{"compound": "SF6 adsorbed on bare GaAs(110)", "system": "coverage 0.74 per nm², intact", "method": "rev-vdW-DF2//r2SCAN+rVV10", "remark": "the same calculation in r2SCAN+rVV10 missed its lab check; at best metastable, as a reacted form is lower in r2SCAN+rVV10", "adsorption energy (negative if bound) [eV]": -0.20}
{"compound": "orthorhombic diantimony triselenide", "space_group": "Pnma, no. 62", "system": "F at an interstitial site", "method": "DD-RSH-CAM", "remark": "a lower state may be missing; this method missed its lab check", "upper limit of the stable charge-state range [e]": 1, "lowest charge state that is stable [e]": -1}
{"compound": "alpha-aluminum(III) oxide", "space_group": "R3̄c, no. 167", "system": "Pb dopant on an Al site, charge 0, spin 1/2, about C3 symmetry, nucleus: Al with 6 O at 1.81 to 1.99 Å, 3.17 Å from the atom with the most spin, mean of 3 alike", "method": "HSE", "quadrupole coupling constant CQ(²⁷Al) [MHz]": -4.18, "quadrupolar asymmetry parameter ηQ": 0.86, "local spin population from Voronoi analysis [electrons]": -0.001, "integrated s spin density inside the atomic PAW sphere [electrons]": -0.001}
{"compound": "shorted metal-ferroelectric-metal structure of Pca2_1 Hf₀.₅Zr₀.₅O₂(111) with Ru(0001) as top and bottom electrodes", "system": "6 cation planes thick, ordered alloy, hcp Ru strained to fit the film, abrupt single-domain model, polarization counted from cubic fluorite, with V in place of all the outermost cations and 1/2 O added for each outermost cation at its top interface, polarized toward the top interface", "method": "PBEsol on r2SCAN+rVV10 geometries", "remark": "not checked against measurements; sensitive to spin; the film became distorted at an interface", "top-interface n-type SBH change from its stoichiometric value [eV]": 0.58}
{"compound": "single Fe adatom on clean GaN(101̄0)", "method": "r2SCAN+rVV10", "remark": "a lower site may have been missed; the adatom is metastable, as it's lower once it enters or rearranges the surface", "closest N separation at the energetically most favourable adsorption site [Å]": 1.93, "height above the topmost atom of the clean surface at the most stable adsorption site [Å]": 1.56, "Bader charge at the lowest-energy site [e]": 0.46, "magnitude of the Hirshfeld atomic spin population N↑ − N↓ of the adatom at the minimum-energy site [μB]": 3.76}
{"compound": "SiO₂ on strained Si₀.₅Ge₀.₅(001), lattice-matched in-plane to Si", "system": "Si dangling bond (backed by two Si and one Ge, a centre of the Pb family) near the interface, 0.9 Å into the Si0.5Ge0.5 from interface 1, total charge 0, reaction: Si• + HCl → Si-Cl + H", "method": "r2SCAN+rVV10 + transition-state theory with a kT/h prefactor", "remark": "one path at one site in one model; a route with other bond changes is lower; the released atom ends up bonded, not free; not checked against measurements", "log10 kf (kf in s⁻¹, ZPE-corrected) at 125 °C": 7.1, "log10 kf (kf in s⁻¹, ZPE-corrected) at 400 °C": 9.7}
{"compound": "gas-phase protolysis TaH3Cp2 + CH3OH → TaH3(CH3O)Cp + CpH", "method": "PW6B95-D3(BJ)//ωB97X-D3(BJ)", "remark": "the same calculation in ωB97M-V missed its lab check on transition metals' reaction enthalpies", "reaction enthalpy ΔHr (298 K) [kJ mol⁻¹]": 85.0}
{"compound": "the reaction Ni(iPr-amd)2* → Ni(CH3CH(CH3)NC(CH3)NC(CH3)CH3)(iPr-amd)* + H* on Al/Ni-terminated NiAl(110) precovered with 4.9 C2H5 per nm²", "system": "1.64 nm² cell, iPr-amd: N,N'-diisopropylacetamidinate", "method": "rev-vdW-DF2", "remark": "the barrier may be too high, as the path starts above the reactants' lowest state", "C-H bond length in the transition state (breaking bond) [Å]": 2.14, "imaginary frequency of the transition state (magnitude, rigid slab) [cm⁻¹]": 68, "net atomic Bader charges summed over the adsorbate in the transition state [e]": -0.21, "ZPE difference between transition state and initial state [eV]": -0.18}